DFT results

VO(SeO<sub>3</sub>)·H<sub>2</sub>O (space group P-1) by r2SCAN+U+rVV10 -> rms vibrational amplitude of vanadium along a single axis at T = 298 K 0.084 Å, rms vibrational amplitude of hydrogen along a single axis at T = 298 K 0.211 Å, rms vibrational amplitude of selenium along a single axis at T = 298 K 0.086 Å, rms vibrational amplitude of oxygen along a single axis at T = 298 K 0.115 Å
ZrTiN<sub>2</sub> (space group R-3m) by r²SCAN -> elastic compliance sum S<sub>11</sub> + S<sub>12</sub> at 0 K 2.18 1/TPa, S<sub>13</sub> at 0 K -0.85 1/TPa, S<sub>33</sub> at 0 K 2.85 1/TPa